{"compound": "(100)-oriented Zr2Co2Au surface", "space_group": "P4/mbm", "system": "10.3 Å thick layer", "method": "HSE06", "work function Φ [eV]": 3.58}